formula  symmetry  case  theory  result  experiment
ScAl2  Cmmm  no spin  r²SCAN  calculated band gap Eg 0.00 eV  ScAl2 (C15 (Cu2Mg type), Fd-3m): band gap 0 eV (a metal, no gap)
orthorhombic TiO₄Se  Pnma  -  r2SCAN+D4  D_calc 3.97 g/cc; decomposition energy ΔEd (compound minus competing phases) 18 meV/atom  -
cubic RuCaGe₃  Pm-3n  (100) surface  r²SCAN  γ_surf 1.05 J m-2  -
orthorhombic Ta₃TiSi₂  Cmmm  -  r²SCAN  mean formation energy of a set of vacancies 2.83 eV  -
monoclinic MoTiCrO₈  P2₁/m  -  r2SCAN+rVV10  D_calc 3.57 g/cc; decomposition energy ΔEd (compound minus competing phases) 19 meV/atom; cohesive energy (E_coh) 5.69 eV/atom  -
monoclinic ordered Ba₀.₅Sr₁.₅Ge  P2₁/m  -  r²SCAN  bulk modulus K 29 GPa  -
monoclinic Zr₃Sr₂O₈  C2/m  -  r²SCAN  bulk modulus K 115 GPa  -
monoclinic Ag₂Li₇As₃  Cc  -  r2SCAN+rVV10  shear modulus G 30 GPa; Young modulus 76 GPa  -
orthorhombic Ba₃NTe  Cmcm  (010) surface  r²SCAN  γ_surf 0.16 J m-2  -
orthorhombic tungsten(IV) oxide  Pbcn  -  r2SCAN+U  net spin moment 0.00 μB per atom  -
IrTe2  Pa-3  -  r²SCAN  heat of formation -0.26 eV/atom  -
hexagonal Nb₂TiYS₆  P6₃22  (0001) surface  r²SCAN  E_vac − EF 2.28 eV  -
tetragonal AlGa₂Ni₄Si₄P  P-42m  (221) surface, no spin  r²SCAN  γ_surf 1.34 J m-2  -
Ga4Al2O9  P-3c1  -  HSE06  calculated Eg^dir 5.73 eV; calculated electronic band gap Eg with SOC included 5.58 eV; D_calc 5.72 g/cc; decomposition energy ΔEd (compound minus competing phases) 27 meV/atom  -
monoclinic Mo₂Nb₇C₈  C2/m  (13-2) surface  r²SCAN  γ_surf 1.59 J m-2  -
Cs4Li3CuSe2S2  P-4m2  -  rev-vdW-DF2  heat of formation -1.12 eV/atom  -